amorphous SiO₂ with 4.1 OH/nm², tricarbonyl(trimethylenemethane)ruthenium adsorbed on a full inhibitor layer of 1,2,4-triazole (bound by triazole + OH* → C2H2N3* + H2O; 3.4 per nm²), less one molecule per cell,, 1.45 nm² cell
functional: transition-state theory on HSE06-D3(BJ)//r2SCAN+rVV10
remark: not checked against measurements; one patch of a glass that a learned potential made; the slab has a lower form; with estimated vibrations
activation energy of non-dissociative desorption at 250 °C (Arrhenius): 0.58 eV
log10 of the rate constant for non-dissociative desorption in s⁻¹ at 150 °C: 10.6
log10 of the rate constant for non-dissociative desorption in s⁻¹ at 250 °C: 11.9
log10 of the rate constant for non-dissociative desorption in s⁻¹ at 350 °C: 12.8